## PtPdSi₂ [P2₁/m], In_Si center (site 1 of 2), -3% biaxial strain in the (010) plane (indexed on the ordered cell), 1 in 16
r²SCAN+D3(BJ)-ATM results
ΔE_sub: 0.42 eV

## IrRhAl4 [I4/mmm], Zn substituting for Rh, 1 in 4
PBE results
ΔE_sub: 2.64 eV

## TiSiO4 [P2], Sb substituting for Ti (site 2 of 2), 1 in 6
r2SCAN results
remark: doubtful: it includes the strain energy of another functional's geometry
ΔE_sub: 6.91 eV

## Ba₂LaNbO₆ [C2/m], Ti_La center, 1 of 4 replaced
r2SCAN results
remark: doubtful: it includes the strain energy of another functional's geometry
ΔE_sub: 0.97 eV

## Sc₄AlN₅ [R3̄m], Si_N center (site 3 of 3), 1 of 20 replaced
SevenNet-0+D3(BJ) (machine-learned potential) results
ΔE_sub: 7.24 eV

## InBr [Cmcm], Te_Br center, 1 of 12 replaced
LDA results
remark: doubtful: it includes the strain energy of another functional's geometry
ΔE_sub: 1.36 eV

## Al7P2As5 [R3m], S substituting for As (site 4 of 5), 1 in 15
PBE results
ΔE_sub: 0.30 eV

## TiMo₇N₈ [P3m1], C_N center (site 2 of 4), 1 of 16 replaced
PET-MAD-S 1.6 (machine-learned potential) results
ΔE_sub: 0.98 eV

## Ag₂SiTeO₆ [R3], Ge_Si center, 1 of 4 replaced
PET-OMat-S (machine-learned potential) results
ΔE_sub: 2.73 eV

## SiGe [P-3m1], B substituting for Si (next to 4 Si), under -1.2% of biaxial strain in the (0001) plane, 1 in 16
PBEsol results
ΔE_sub: 0.62 eV

## InGaO₃ [P6₃/mmc], Sn_Ga center, 1 of 6 replaced
PBE results
remark: doubtful
ΔE_sub: 1.63 eV

## GeHfO₄ [F4̄3m], In_Hf center, 1 of 4 replaced
PET-OMat-S (machine-learned potential) results
ΔE_sub: 8.27 eV

## Ga3As2Sb [P3m1], Si substituting for Sb (site 2 of 2), 1 in 6
r2SCAN results
remark: doubtful
ΔE_sub: 0.50 eV

## Cd2V2O7 [C2/m], N substituting for O (site 1 of 3), 1 in 21
PBE results
ΔE_sub: 4.80 eV

## HfTiSe₂Te₂ [P2/m], Bi_Se center, 1 of 8 replaced
MACE-MPA-0 (machine-learned potential) results
remark: doubtful: it includes the strain energy of another functional's geometry
ΔE_sub: 1.98 eV

## LiMg₂Ga [Fm3̄m], Al_Li center, 1 of 8 replaced
LDA results
ΔE_sub: 0.88 eV

## Mo₃ReS₈ [Pmm2], substitutional vanadium impurity at the Mo site (site 1 of 3), 1 of 6 replaced
PBEsol results
remark: doubtful: it includes the strain energy of another functional's geometry
ΔE_sub: -0.48 eV

## In₃GaSe₃S [P3m1], Sb_Se center (site 2 of 3), 1 of 12 replaced
PBE+D3(BJ) results
ΔE_sub: 1.66 eV

## Nb₂AlC MAX phase [P6₃/mmc], B_C center, 1 of 8 replaced
PBEsol results
ΔE_sub: 0.43 eV

## willemite-II Si3N4 [I-43d], S substituting for N, 1 in 16
r²SCAN+D4 results
remark: doubtful: it includes the strain energy of another functional's geometry
ΔE_sub: 5.80 eV

## B2 MgSc [Pm-3m], Li substituting for Mg, 1 in 16
r²SCAN+SOC results
remark: doubtful: it includes the strain energy of another functional's geometry
ΔE_sub: 0.61 eV

## Pb₂ZnO₃ [P4mm], Al_Zn center (site 1 of 2), 1 of 4 replaced
PET-OMat-S (machine-learned potential) results
remark: doubtful: it includes the strain energy of another functional's geometry
ΔE_sub: -1.78 eV

## Ti₂WSi₆ [C222], Zr_Ti center, 1 of 8 replaced
PET-OMAD-S (machine-learned potential) results
ΔE_sub: 0.38 eV

## MoWS₃Se [P3m1], Bi_Se center (next to 3 Mo), 1 of 6 replaced
vdW-DF-cx results
remark: doubtful: it includes the strain energy of another functional's geometry
ΔE_sub: 2.07 eV

## Ti₂HfCN₂ [P3̄m1], W_Ti center, 1 of 8 replaced
SCAN results
remark: doubtful: it includes the strain energy of another functional's geometry
ΔE_sub: 2.93 eV

## A15 Nb₃Ga, W_Nb center, 1 of 24 replaced
MACE-MPA-0 (machine-learned potential) results
ΔE_sub: 0.07 eV

## InGaAsSb [R3m], Mg substituting for In, 1 in 7
PET-MAD-S 1.6 (machine-learned potential) results
ΔE_sub: -0.07 eV

## TiCoNiSi₆ [Cm], Ag_Ni center, 1 of 4 replaced
LDA results
ΔE_sub: 2.98 eV

## In₆SbAs₂P₃ [P31m], Sn_In center (next to 2 As, 1 P and 1 Sb), 1 of 18 replaced
AM05 results
remark: doubtful: it includes the strain energy of another functional's geometry
ΔE_sub: 0.57 eV

## Rb₂ClI [P4/mmm], Se_Cl center, 1 of 8 replaced
LDA results
remark: doubtful: it includes the strain energy of another functional's geometry
ΔE_sub: 3.34 eV

## γ-Ge₃N₄, Al_Ge center (4-fold site), 1 of 12 replaced
PET-OMat-S (machine-learned potential) results
ΔE_sub: -1.45 eV

## LiGaSe2 [P-4m2], Na substituting for Li, 1 in 8
PBEsol results
remark: doubtful
ΔE_sub: 0.59 eV